DFT results

We ran PBE0@PBE on YTaO4 [C2/m] and found that its calculated band gap is 6.31 eV. Experiment gives YTaO4 (phase not stated) an optical gap of 5.2 eV (luminescence excitation spectrum).
When hexagonal CdTe [P63/mmc] is calculated with r2SCAN+rVV10 (remark: doubtful: it includes the strain energy of another functional's geometry), the E − EWZ is 150.1 meV/atom.
We ran PBEsol on orthorhombic WRu4Ir [Amm2] and found that its atomic volume is 13.8 A^3/atom.
When rhombohedral TaW4 [R-3m] is calculated with PET-OMat-S (machine-learned potential), the formation enthalpy is -0.08 eV atom⁻¹.
We ran GW (G0W0@PBE) on cubic WO3 [Pm-3m] and found that its calculated band gap is 1.13 eV. Measurements on WO3 (P21/c) find a band gap of 2.7 eV.
We ran PBE+U on monoclinic HfZrNb2O8 [Pm] and found that its calculated band gap is 0.00 eV.
We ran PBE on cubic SiC7 [P-43m] and found that its atomic volume is 6.9 A^3/atom.
We ran PBEsol on monoclinic Ti2PdCoSi4 [Pm] and found that its mean Co-site bond distance (CN = 9) is 2.456 angstrom.
When orthorhombic GeSi2O6 [C222] is calculated with PBEsol, the calculated band gap is 4.59 eV.
When monoclinic Ga3P2As [Cc] is calculated with HSE06@PBE, the calculated band gap is 2.12 eV.
We ran LDA on hexagonal WMoTe4 [P-6m2] (-1.6% (0001) biaxial strain) and found that its atomic volume is 23.2 A^3/atom.
We ran PET-OMat-S (machine-learned potential) on hexagonal Co6PtNi [P-6m2] (remark: without LO-TO splitting) and found that its highest-frequency Γ mode without LO–TO splitting is 269 cm⁻¹.
When cubic Ga4PN3 [P-43m] (same cell size and shape as Ga4AsN3) is calculated with PBEsol, the VRH shear modulus G is 79.37 GPa, the Hill Young's modulus EH is 196.4 GPa, the C11 is 195.5 GPa, the C12 is 89.35 GPa and the C44 is 103.9 GPa.
We ran PBE on bcc Ta and found that its C44 is 78.88 GPa. Experimentally, it has a C44 of 82.6 GPa (cubic, single crystal, 298 K).
We ran PBEsol on tetragonal Ba3SrZr2Nb2O12 [I4mm] and found that its calculated density is 6.317 g/cm^3, its average nearest-neighbor distance is 2.208 angstrom, its lattice parameter along the a axis is 5.818 angstrom, its lattice parameter c is 16.46 angstrom and its mean Nb-site bond distance (CN = 6) is 2.041 angstrom.
We ran PBEsol on cubic CaPb3 [Pm-3m] (same cell size and shape as LaPb3) and found that its VRH shear modulus G is 18.19 GPa, its Hill Young's modulus EH is 47.67 GPa, its C11 is 59.75 GPa, its C12 is 32.94 GPa, its C44 is 22.32 GPa and its Drude plasma energy ħω_p averaged over directions is 4.619 eV.
We ran PET-OMat-S (machine-learned potential) on monoclinic Pd5Cu2 [C2/m] ([100]–[010] shear strain: +1.8%) and found that its E_strain is 1.120 meV/atom and its shear stress τ is 1.366 GPa.
When orthorhombic LaAlO3 [Imma] (+3.6% (001) biaxial strain, out-of-plane dimension fixed) is calculated with r2SCAN, the CBM effective mass is 0.70 m₀.
We ran PBE on tetragonal Ru2CoNiSi8 [P4mm] (under 12 GPa pressure) and found that its atomic volume is 13.2 A^3/atom.
We ran PBEsol0 on Cu2InGaS4 [I-4] (-1.5% biaxial strain in the (001) plane) and found that its calculated band gap is 2.11 eV.
We ran PET-OMat-S (machine-learned potential) on a sheet of HfVSe4 (-1% uniaxial strain along a shortest lattice vector) and found that its E_strain is 0.666 meV/atom and its in-plane uniaxial stress (+ tensile, − compressive) is -0.571 N/m.
We ran PBEsol on AlCoNi [I4mm] and found that its electronic DOS in a window of about ±0.2 eV centered on the Fermi energy is 1.353 states/eV per atom, its average Fermi velocity is 1.935 10⁵ m/s, its spin polarisation in the vicinity of the Fermi level is -54.29 % and its maximum local spin moment is 0.603 μB.
When trigonal Nb2S3Se [P3m1] (under 1.5 GPa pressure) is calculated with PBE+D3(BJ), the atomic volume is 18.8 A^3/atom.
When orthorhombic ZrTaSi2 [Pmm2] (under 2.5 GPa pressure) is calculated with r2SCAN, the atomic volume is 16.5 A^3/atom.
When alpha-FeF3 (-1.5% (0001) biaxial strain) is calculated with HSE03, the magnetic moment per atom is 0.00 μB per atom.
We ran PBEsol on orthorhombic W3Ag [Cmmm] (under 4.5 GPa pressure) and found that its electronic DOS in a window of about ±0.2 eV centered on the Fermi energy is 0.593 states/eV per atom and its average Fermi velocity is 5.559 10⁵ m/s.
When monoclinic CrNiAs2Se6 [C2] (under 2 GPa pressure) is calculated with rev-vdW-DF2, the electronic DOS in a window of about ±0.2 eV centered on the Fermi energy is 0.291 states/eV per atom, the spin polarisation in the vicinity of the Fermi level is -5.72 % and the maximum local spin moment is 2.322 μB.
When tetragonal LaNbSe4 [I41/a] (-3% (001) biaxial strain, out-of-plane dimension fixed) is calculated with PET-MAD-S 1.6 (machine-learned potential), the E_strain is 21.46 meV/atom and the mean in-plane stress (negative in compression) is -4.298 GPa.
When orthorhombic Re3B [Cmcm] (under 3 GPa pressure) is calculated with PW91, the electronic DOS in a window of about ±0.2 eV centered on the Fermi energy is 0.552 states/eV per atom.
When a two-dimensional structure of PbHfNP (ε_biax = +3% in plane) is calculated with r2SCAN (remark: doubtful: the gap is so narrow that the bands may be crossed or inverted), the calculated band gap is 0.14 eV.
We ran MACE-MPA-0 (machine-learned potential) on monoclinic Pt2PdNiSi4 [Pm] and found that its atomic volume is 14.4 A^3/atom.
When trigonal SiC [P3m1] is calculated with PBE, the calculated Eg (direct) is 2.290 eV. When SiC (3C, F-43m) is measured, the smallest direct gap is 6.0 eV (298 K).